Calculated properties

Al-W compound AlW7 (space group P2/m, monoclinic)
functional: PET-MAD-S 1.6 (machine-learned potential)
bulk modulus: 226 GPa

Zr2S3Se (space group P3m1)
functional: DFT-LDA
elastic constant C33: 55.04 GPa
elastic constant C44: 15.92 GPa

sodium iron manganese oxide (NaFeMnO4) (space group Imma, orthorhombic), uniaxial strain ε = +1.5% along [001]
functional: DFT (PBEsol)
magnetic moment: 0.26 μB per atom

barium bismuth tantalum oxide (Ba2BiTaO6) (space group Amm2, orthorhombic), space group Cm before optimization
functional: DFT (PBEsol)
density: 7.571 g/cm³
mean distance to the nearest neighbour: 2.149 Å
lattice constant a: 8.309 Å
lattice constant b: 6.278 Å
lattice constant c: 6.395 Å
shortest distance from Bi to another atom: 2.236 Å